crystal  space group  case  functional  remark  principal ¹⁷O hyperfine value (smallest in size) [MHz]  principal ¹⁷O hyperfine value (middle in size) [MHz]  principal ¹⁷O hyperfine value (largest in size) [MHz]  core-polarization part of the isotropic ¹⁷O hyperfine coupling [MHz]
monoclinic ZrO2  P21/c  Zr-site Ga (GaZr), charge 0, spin 1/2, about C1 symmetry, nucleus: O with 3 Zr at 2.05 to 2.20 Å, 2.73 Å from the atom with the most spin  hybrid DFT (HSE06)  a lower, rearranged state exists  -1.69  -2.07  -26.5  6.82